With DFT-HSE06, we obtain for Mo on Al's site in wurtzite AlN [P63mc] (charge 0, spin 1/2, about Cs symmetry, nucleus: Al with 4 N at 1.88 to 1.89 Å, 3.13 Å from the atom with the most spin, mean of 2 alike) (remark: the ground state is unsure; the isotropic part lacks core polarization) an aluminum-27 A-tensor principal value closest to zero of 14.9 MHz, an intermediate-magnitude principal value of the ²⁷Al hyperfine tensor of 15.2 MHz and a largest-magnitude principal value of the ²⁷Al hyperfine tensor of 19.7 MHz.